Simulation summary

- the gas-phase protolysis Mo((CH3)3CN)2(N(CH3)2)2 + CH3CH(CH3)OH → Mo(CH3CH(CH3)O)((CH3)3CN)2(N(CH3)2) + HN(CH3)2: PBE0-D3(BJ)//ωB97X-D3(BJ) (remark: the same calculation in ωB97M-V missed its lab check on transition metals' reaction enthalpies) ΔH of reaction at 298 K -30.7 kJ/mol
- 3C-SiC (F-43m, no. 216), gallium-for-silicon substitution, 3C polytype, charge 0, spin 1/2, about C3v symmetry, nucleus: Si with 4 C at 1.86 to 1.90 Å, 1.86 Å from the atom with the most spin, mean of 3 alike: DD-PBE0 on HSE06 geometries (remark: the isotropic part lacks core polarization) isotropic hyperfine constant a(²⁹Si) 17.7 MHz, ²⁹Si dipolar hyperfine coupling T (A∥ = a_iso + 2T) -0.75 MHz
- SiH3CH3(ads) → CH3(ads) + SiH3(ads) on Si-terminated MoSi2(112) (tetragonal phase) precovered with 5.6×10¹⁴ I atoms/cm², A = 1.24 nm²: r2SCAN+rVV10//rev-vdW-DF2 (remark: the same calculation in rev-vdW-DF2 missed its lab check on clean surfaces' barriers; the barrier may be far too high, as the path may not begin at the reactant's lowest pose; the surface itself rearranges; the layer rearranges into a higher form than its reference, and a lower one may exist; the search may have missed a lower arrangement of the layer) energy of the activated complex relative to the reactant in the gas phase 1.95 eV
- reorganized amorphous InGaZnO4 surface with OH termination after HCl adsorption to a coverage of 5.2 nm⁻², removal of one surface atom as GaCl3(g), cell area 1.16 nm²: RPBE//r2SCAN+rVV10 (remark: not checked against measurements; a rebuilt layer, which a real surface needn't reach; an upper bound; one patch of a glass that a learned potential made) minimum removal energy over the sites sampled, any ligands coming from the surface 2.05 eV
- TiN (Fm-3m, no. 225), freestanding 1.06-nm-thick (100)-oriented thin film, 5-atomic-layer slab, ordered F adsorption on the top side at a coverage of 5.6 × 10¹⁴ atoms/cm²: PBEsol on rescaled r2SCAN geometries electronic density of states D(EF) per atom of the conducting material 0.466 states/(eV atom)
- Si self-diffusion along the Σ11 (113)[1-10] symmetric tilt grain boundary in diamond-cubic Si, defect charge 0: HSE06 hybrid DFT (remark: not checked against measurements) silicon self-interstitial formation energy 2.58 eV
- SiO2/Si0.75Ge0.25(001) strained to Si, O atom (bonded to 2 Si at 1.62 to 1.68 Å with an angle of 124°; 2.6 Å from the defect's centre; 1.5 Å into the amorphous SiO2 from the interface) at an O vacancy (charge 0; 1.8 Å into the amorphous SiO2 from the interface) in a stack: r2SCAN ΔSCF on HSE06 geometries (remark: atoms' shifts narrowly missed their lab check; one small model of the interface; the alloy is an ordered stand-in) O 1s binding energy shift relative to the average inside the defect-free amorphous SiO2 -1.17 eV
- surface reaction CCHCHCHO* + O* ⟶ CCHCHCO* + OH* on the Pt(111) slab: optB88-vdW//rev-vdW-DF2 (remark: not checked against measurements) ΔE_rxn (species adsorbed separately) -0.54 eV
- intermediate 2 of W-O bond cleavage of WO2(OH)-OWO2OH, a cluster model of WO3, by H2O2 in water with the O-O bond of H2O2 kept intact, 3 further explicit waters, etchant at 1 mol/L, a path on which the metal first binds the new group; at this point: with the bond whole and a new group other than water on the metal: ωB97M-V/SMD//B3LYP-D4 WBI of the W–O bond to the leaving group 0.94
- O interstitial in amorphous In-Ga-Zn-O (In:Ga:Zn = 1:4:1), charge 0, as a peroxide ion, with O bonded to Ga at 1.94 Å, In at 2.22 Å, and O bonded to Ga at 1.93 Å, Ga at 2.27 Å: r2SCAN meta-GGA (remark: a learned potential made the glass) distance between the two bonded oxygen atoms 1.460 Å, highest harmonic wavenumber of the defect with the host atoms frozen 920 cm^-1, mean q_Bader of that O -0.71 e
- zincblende ZnTe, phosphorus-for-tellurium substitution, q = -1, n_def = 1 × 10²⁰ cm⁻³, no scattering by free carriers: PBEsol (partly with r2SCAN force constants) + T-matrix and Boltzmann transport (remark: the same calculation in r2SCAN missed its lab check on dopants that give free carriers; the defect's scattering is probably a little low) drop in κ_lat at T = 300 K 23 %, extra thermal resistivity at T = 300 K 13 m K/kW
- rutile SnO2 (P42/mnm), N on O's site, charge -1, C2v symmetry, local vibrational mode: the only one, mainly a stretch of Sn-N: r2SCAN meta-GGA (remark: its lab check passed, but had no case like this) harmonic vibrational frequency 882 cm^-1, harmonic vibrational frequency with the defect's ¹⁴N replaced by ¹⁵N 857 cm^-1, harmonic frequency with ¹⁸O substituted for ¹⁶O at a nearby O site 879 cm^-1
- wurtzite AlN (P63mc, no. 186), beryllium-for-aluminum substitution next to a titanium-for-aluminum substitution, charge +1, spin 1/2, about Cs symmetry, nucleus: Al with 4 N at 1.87 to 1.89 Å, 1.89 Å from the atom with the most spin: DD-PBE0 on HSE06 geometries (remark: the isotropic part lacks core polarization) isotropic component of the aluminum-27 hyperfine interaction -27.5 MHz, ²⁷Al anisotropic hyperfine constant b (A∥ = a + 2b) 1.13 MHz
- a free-standing (101) film of 6 cation layers cut from anatase (I41/amd) TiO2, 2×1 cell, bare, doped with 2 N for O and 1 O vacancy per 39 Å² cell, dopants in the second cation layer: one-shot HSE06 on r2SCAN+rVV10 orbitals and geometries (remark: not checked against measurements) energy to dissolve nitrogen, consuming NH3 and producing H2O 2.411 eV per N
- amorphous In-Ga-Zn-O (In:Ga:Zn = 2:3:1), O atom (bonded to 1 In and 2 Ga; 3.50 Å from the defect) at an O vacancy with one H 2.9 Å away (charge -1; as H on metal; the missing O was bonded to 2 In and 2 Ga; the metals nearest to the vacant site are Zn at 0.9 Å, In at 2.2 Å, In at 2.4 Å, Ga at 2.6 Å and Zn at 3.4 Å): HSE06 on r2SCAN geometries (remark: such values missed their lab check; a learned potential made the glass; metals trap two of the electrons, and in HSE06 such forms are almost never as stable as charge +1) oxygen-17 quadrupolar coupling C_Q 6.14 MHz
- amorphous In-Ga-Zn-O (In:Ga:Zn = 1:2:1), O atom (neighbours Ga at 1.88 Å (which has 4 O), In at 2.07 Å (4 O), Zn at 2.09 Å (4 O), Ga at 2.11 Å (5 O); 2.47 Å from the defect) at an O vacancy (charge +2; the missing O was bonded to 2 In, 1 Ga and 1 Zn; nearest metals Ga at 2.1 Å, In at 2.3 Å, Zn at 2.6 Å, In at 3.1 Å and Zn at 3.3 Å): r2SCAN meta-GGA (remark: such values missed their lab check; a learned potential made the glass) oxygen-17 quadrupolar coupling C_Q 3.38 MHz, electric-field-gradient (EFG) asymmetry η 0.46